Simulation summary

cubic intermetallic LiYPdSn in F-43m, cubic
functional: SevenNet-0 (machine-learned potential)
G_Hill: 23.28 GPa
VRH-averaged elastic modulus E: 64.02 GPa
stiffness matrix element C11: 100.7 GPa
stiffness matrix element C12: 77.62 GPa
stiffness matrix element C44: 37.18 GPa
Poisson's ratio (Hill): 0.375

ZnVF6 in P312
functional: r2SCAN+rVV10
remark: doubtful: the run may have ended in a false, metastable or unconverged electronic or spin state
theoretical E_g: 0.00 eV

monoclinic RhAlCl6 (rhodium aluminum chloride) in C2, monoclinic
functional: r2SCAN+D3(BJ)
remark: doubtful
reciprocal of the direction-averaged inverse hole effective mass: 2.443 m₀

orthorhombic La2OS2 in Ibam, orthorhombic
functional: MACE-MPA-0 (machine-learned potential)
G_Hill: 30.99 GPa
VRH-averaged elastic modulus E: 82.39 GPa
Poisson's ratio (Hill): 0.329
v_L (polycrystal): 4.797 km/s
v_t (polycrystal): 2.422 km/s
θ_D from the mean sound velocity: 286.4 K

cubic NaCaCdSb (sodium calcium cadmium antimonide) in F-43m, cubic
functional: PET-OMAD-S (machine-learned potential)
enthalpy of formation: -0.49 eV atom⁻¹

monoclinic Sn3Pb3Se2Te4 in C2/m, monoclinic, +3% biaxial (010) strain at constant perpendicular cell length
functional: r²SCAN
total energy per atom referenced to zero strain: 13.33 meV per atom
direction-averaged in-plane stress σ_ip (positive for tension): 2.004 GPa

CaCdBr2 in R-3m
functional: r²SCAN
remark: doubtful: two programs disagree under PBEsol
average volume per atom: 37.8 Å^3/atom

tetragonal intermetallic TiRhCu2Al8 in P422, tetragonal
functional: r²SCAN
a: 6.196 Å
lattice parameter c: 4.834 Å
calculated density: 4.418 g/cc
mean NN distance: 2.499 Å